[r2SCAN+rVV10] triclinic C₁₇H₁₃FO₄S [No. 2]: electron DOS effective mass = 5.0 mₑ, effective density of states at the conduction band edge at 300 K = 2.8e+20 per cm³, energy offset of the second conduction band from the first = 0.17 eV, hole effective mass mp* = 7.3 mₑ, valence-band density-of-states effective mass = 5.6 mₑ, effective valence band density of states (300 K) = 3.3e+20 per cm³
[r²SCAN] trigonal Sr₂Ni₃CuGe₂ [No. 156]: rigidity modulus = 35.8 GPa, Young's modulus of elasticity = 92.9 GPa, Poisson's ratio = 0.30, crystallographic density Dx = 6.02 g/cm3, B = 72.9 GPa, universal anisotropy = 2.5
[r2SCAN+U shifted to the HSE06 gap] NaMgTiCl6 [C2/c]: refractive index at 589 nm at 17° to the c axis = 1.76, refractive index at 589 nm in a direction 17° from the a axis = 1.79, RI at 589 nm (along b) = 1.81
[r2SCAN+rVV10] Sr2OSe [P4/nmm]: number of 2p electrons per oxygen atom in filled states = 5.4, occupied O 2p band center relative to the valence band maximum = -1.50 eV, number of 4p electrons per selenium atom in filled states = 5.4, occupied Se 4p band center relative to the valence band maximum = -1.00 eV
[HSE] trigonal Rb₃Hg₂F₉ [No. 164]: theoretical minimum vertical gap between the valence and conduction bands = 0.47 eV, theoretical electronic band gap Eg with SOC included = 0.47 eV
[r2SCAN+rVV10] monoclinic RbSnGeCl₅ [No. 15]: Bader volume averaged over Rb sites = 27.9 Å³, Bader volume averaged over Sn sites = 22.7 Å³, Bader volume averaged over Ge sites = 18.9 Å³, Bader volume averaged over Cl sites = 33.3 Å³
[r²SCAN] rhombohedral Ni₃Co₃S₈ [No. 166]: ratio of absorption cross-section to particle volume for a small sphere suspended in water at wavelengths of 400 to 700 nm = 17 μm²/μm³, ratio of absorption cross-section to particle volume for a small sphere suspended in water at wavelengths of 700 to 1350 nm = 5.6 μm²/μm³
[r²SCAN] WPd7 [I4/mmm]: hyperbolic bandwidth = 0.00 eV, mean imaginary part of the interband dielectric function from 800 to 2500 nm = 66